First-principles data

| Compound | Space group | Method | Cell parameter a [Å] | Lattice constant b [Å] | Lattice parameter c [Å] | ρ [g/cc] | ⟨dNN⟩ [Å] | Conventional unit cell angle β [deg] |
|---|---|---|---|---|---|---|---|---|
| Ce2IrGe | P21/m | PBEsol | 5.815 | 4.056 | 8.107 | 10.03 | 2.784 | 109.3 |